formula & symmetry & theory & remark & highest zone-center phonon frequency [cm-1] \\
\hline
Cd3BiClI2 & Pm & LDA+SOC & without LO-TO splitting & 216 \\